formula & symmetry & case & functional & remark & result \\
\hline
β-silicon nitride & - & Ti–Mg defect pair (Ti$_{Si}$–Mg$_{Si}$), overall spin moment 0 μB when the defect charge is 0, 1 μB when it is -1, metastable arrangement when it is -1 & r2SCAN & the spin is unsure; one vibration describes it poorly; from an extrapolated curve; such values missed their lab check & Huang–Rhys factor S for relaxation in charge state 0 from the geometry of charge state -1 54 \\
ordered Hf$_{0.5}$Zr$_{0.5}$O$_{2}$ & Pc, #7 & H–vacancy defect pair (H$_{i}$–V$_{O}$), at an O site coordinated by 2 Hf and 2 Zr (mean distance 2.19 Å), magnetic moment 1 μB in charge state 0 and 0 μB in charge state -1, metastable configuration in charge state 0 & r2SCAN & one charge is never the lowest (negative U); one vibration describes it poorly; such values missed their lab check & Huang–Rhys factor S for relaxation in charge state 0 from the geometry of charge state -1 25; effective vibrational energy ħΩ of the charge 0 state along the 0/-1 configuration coordinate 33 meV; Huang–Rhys factor S for relaxation in charge state -1 from the geometry of charge state 0 19; effective vibrational energy ħΩ of the charge -1 state along the 0/-1 configuration coordinate 32 meV \\
ZB indium phosphide & - & interstitial P (P$_{i}$), M$_{tot}$ = 0 μ_B at q = +3, M$_{tot}$ = 1 μ_B at q = +2 & HISS & one charge is never the lowest (negative U); one vibration describes it poorly; such values missed their lab check & Huang–Rhys factor S for relaxation in charge state +3 from the geometry of charge state +2 26; effective vibrational energy ħΩ of the charge +3 state along the +3/+2 configuration coordinate 24 meV; Huang–Rhys factor S for relaxation in charge state +2 from the geometry of charge state +3 46; effective vibrational energy ħΩ of the charge +2 state along the +3/+2 configuration coordinate 19 meV; FWHM at 0 K of the luminescence from electron capture by a centre of charge +3 0.19 eV \\
MgO & Fm-3m & interstitial O, net spin 1 μB at charge -1 and 0 μB at charge -2 & r2SCAN & one charge is never the lowest (negative U); one vibration describes it poorly; such values missed their lab check & Huang–Rhys factor S for relaxation in charge state -1 from the geometry of charge state -2 49; effective vibrational energy ħΩ of the charge -1 state along the -1/-2 configuration coordinate 38 meV; Huang–Rhys factor S for relaxation in charge state -2 from the geometry of charge state -1 50; effective vibrational energy ħΩ of the charge -2 state along the -1/-2 configuration coordinate 48 meV \\
4H-silicon carbide & - & pair made of H in an interstitial position and Si-site vanadium, h configuration on the Si sublattice, M(q = 0) = 2 μ_B, M(q = -1) = 1 μ_B, with the q = 0 state metastable & r2SCAN & a lower electronic state was found; one vibration describes it poorly; such values missed their lab check & Huang–Rhys factor S for relaxation in charge state 0 from the geometry of charge state -1 16; effective vibrational energy ħΩ of the charge 0 state along the 0/-1 configuration coordinate 83 meV; effective vibrational energy ħΩ of the charge -1 state along the 0/-1 configuration coordinate 92 meV \\
α-quartz SiO2 & P3221 & As on Si's site next to Zr on Si's site, net spin 0 μB at charge +1 and 1 μB at charge 0 & HSE06 & one charge is never the lowest (negative U); one vibration describes it poorly; such values missed their lab check & Huang–Rhys factor S for relaxation in charge state +1 from the geometry of charge state 0 120; effective vibrational energy ħΩ of the charge +1 state along the +1/0 configuration coordinate 23 meV; Huang–Rhys factor S for relaxation in charge state 0 from the geometry of charge state +1 89; effective vibrational energy ħΩ of the charge 0 state along the +1/0 configuration coordinate 26 meV; emission bandwidth at 0 K for hole capture by a center of charge 0 0.65 eV \\
monoclinic HfO2 & P21/c & interstitial H next to interstitial O, net spin 1 μB at charge +2 and 0 μB at charge +1, in a metastable form at charge +1 & r2SCAN & the pair isn't bound at some charges; one vibration describes it poorly; one charge is only metastable; from an extrapolated curve; such values missed their lab check & Huang–Rhys factor S for relaxation in charge state +2 from the geometry of charge state +1 37 \\
wurtzite zinc oxide & P6$_{3}$mc, #186 & Zn-site Ir (Ir$_{Zn}$), M$_{tot}$ = 2 μ_B at q = +1, M$_{tot}$ = 3 μ_B at q = 0 & r2SCAN & one charge would lose its carrier to a band; one vibration describes it poorly; such values missed their lab check & Huang–Rhys factor S for relaxation in charge state +1 from the geometry of charge state 0 28; effective vibrational energy ħΩ of the charge +1 state along the +1/0 configuration coordinate 30 meV; effective vibrational energy ħΩ of the charge 0 state along the +1/0 configuration coordinate 25 meV; emission bandwidth at 0 K for hole capture by a center of charge 0 0.29 eV \\
zincblende zinc selenide & - & antisite Se on the Zn sublattice (Se$_{Zn}$), M$_{tot}$ = 0 μ_B at q = 0, M$_{tot}$ = 1 μ_B at q = -1 & HSE06 & one vibration describes it poorly; such values missed their lab check & Huang–Rhys factor S for relaxation in charge state 0 from the geometry of charge state -1 84; effective vibrational energy ħΩ of the charge 0 state along the 0/-1 configuration coordinate 12 meV; effective vibrational energy ħΩ of the charge -1 state along the 0/-1 configuration coordinate 10 meV; emission bandwidth at 0 K for hole capture by a center of charge -1 0.24 eV \\
wurtzite AlN & P63mc & interstitial O, net spin 0 μB at charge 0 and 1 μB at charge -1 & HISS & one charge is never the lowest (negative U); one vibration describes it poorly; from an extrapolated curve; such values missed their lab check & Huang–Rhys factor S for relaxation in charge state -1 from the geometry of charge state 0 91 \\
c-silicon & - & Si–Au defect pair (Si$_{i}$–Au$_{Si}$), overall spin moment 1 μB when the defect charge is 0, 0 μB when it is -1, metastable arrangement when it is 0 & DD-r²SCAN & it has rearranged away from the named sites; one charge is never the lowest (negative U); one vibration describes it poorly; such values missed their lab check & Huang–Rhys factor S for relaxation in charge state 0 from the geometry of charge state -1 43; effective vibrational energy ħΩ of the charge 0 state along the 0/-1 configuration coordinate 7 meV; Huang–Rhys factor S for relaxation in charge state -1 from the geometry of charge state 0 36; effective vibrational energy ħΩ of the charge -1 state along the 0/-1 configuration coordinate 11 meV; FWHM at 0 K of the luminescence from electron capture by a centre of charge 0 0.06 eV \\
bixbyite In2O3 & Ia-3 & Se on O's site, net spin 0 μB at charge +6 and 1 μB at charge +5 & r2SCAN & it has rearranged away from the named sites; one charge is never the lowest (negative U); an unsure charge correction; one vibration describes it poorly; from an extrapolated curve; such values missed their lab check & Huang–Rhys factor S for relaxation in charge state +6 from the geometry of charge state +5 36; Huang–Rhys factor S for relaxation in charge state +5 from the geometry of charge state +6 56 \\